otherwise H-covered Si(001)-2×1, band of the Si-Si stretch of SiH3 bonded to Si (mixed with the motion of the slab's own bonds; one mode per cell) at the reacting site after the step Si2H6(g) → Si2H5* + H* (at the two atoms of one dimer (bare Si and bare Si)), 2.4 nm² cell | r²SCAN+rVV10 (remark: the product may have lower forms) | harmonic vibrational frequency 413 1/cm
amorphous SiO$_{2}$ slab bearing 4.1 OH per square nanometer of surface, band of the bend of OH bonded to Si (mixed with the Si-O stretch of OH bonded to Si; motion of the slab's own bonds; the higher in wavenumber of 2 such; one mode per cell) at the reacting site before the step O-H* + Si(nPr)Cl3 → O-Si(nPr)Cl2* + HCl, in-plane cell area of 1.5 nm² | rev-vdW-DF2 (remark: such values missed their lab check in r2SCAN+rVV10; one small patch, and a learned potential made the glass; less sure, as it couples to atoms that were held) | harmonic vibrational frequency 852 1/cm